{"formula": "H-terminated Si(100)-(2×1) (one H per dimer atom)", "case": "etch step (*Si)2(*SiH)SiF + HF(g) → (*Si)(*SiH)SiF2 + *SiH (HF breaking the Si-Si back bond; biaxially strained by -2%), 1.14 nm² surface cell", "xc": "r2SCAN+rVV10", "newly formed Si–F bond distance in the product state [Å]": 1.60, "newly formed Si–H bond distance in the product state [Å]": 1.49}